Crystal; Space group; System; Functional; Remark; Result; experimental value
BeZn2CdTe4; P-42m; -; HISS; -; computed VBM–CBM gap 2.62 eV; -
Sc2InYN4; Cmmm; -; HSE06 hybrid DFT; -; computed VBM–CBM gap 1.84 eV; -
La2PtAl; Amm2; -; rev-vdW-DF2; doubtful: it relaxed to a cell whose proportions differ from the given one's by over 8%; "density of states within about 0.2 eV of the Fermi energy 1.017 states/eV per atom; mean Fermi velocity ⟨vF⟩ 2.800 10⁵ m/s"; -
MgH4O2Br2; C2/m; on the lattice of MgH4O2I2; r2SCAN meta-GGA; -; "mean nearest-neighbour distance 1.476 Å; average Br-site bond length (2 nearest neighbors) 2.711 Å"; -
MoB; I41/amd; +1.6% biaxial strain in the (100) plane, other dimensions held; DFT (PBEsol); -; lowest zone-center optical phonon frequency (negative if imaginary) 153.1 1/cm; -
ZrTaMo2; Fm-3m; -; HSE06 hybrid DFT; doubtful: it includes the strain energy of another functional's geometry; heat of formation 0.00 eV per atom; -
Sr2AuBiO6; C2/m; +1.6% biaxial strain in the (010) plane; r2SCAN meta-GGA; -; "distance from Bi to its farthest first-shell neighbor 2.162 Å; strain perpendicular to the (010) plane -1.475 %"; -
CuAg3In; Cm; -; r2SCAN meta-GGA; -; "crystal density 9.811 g/cm³; mean nearest-neighbour distance 2.804 Å; a 9.361 Å; b-axis lattice constant 3.872 Å; lattice parameter c 6.614 Å; cell angle beta (conventional cell) 134.9 °"; -
NaLiSeO4; F-43m; -; HSE06 hybrid DFT; -; computed min. direct gap 5.224 eV; -
YAuOSe; Cmme; -; r2SCAN meta-GGA; without LO-TO splitting; highest optical phonon frequency at Γ 497 1/cm; -
CoPd3; I4/mmm; -; HSE06 hybrid DFT; -; net spin moment 0.78 μB per atom; CoPd3 (phase not stated): saturation moment per atom 0.84 μB
Hf2ZrS2TeSe3; Cm; -; rMS-RPBEl; doubtful: it includes the strain energy of another functional's geometry; mixing enthalpy with respect to C2/m Hf2ZrS2Se4 and C2/m Hf2ZrS2Te4 -0.605 meV atom⁻¹; -
TlScCl2F4; C2/m; -; CAM-B3LYP; -; computed min. direct gap 6.504 eV; -
Tl2SnTe; I-42d; -; DFT (PBEsol); -; heat of formation 0.07 eV per atom; -
IrSnSe4; C2/m; -; r2SCAN+D3(BJ); -; heat of formation -0.39 eV per atom; -
CoCu2Al3; C2/m; -; DFT (PBEsol); doubtful: the cell and its end members may not have kept one structure; mixing enthalpy with respect to Pm-3m CoAl and Pm-3m CuAl -31.41 meV atom⁻¹; -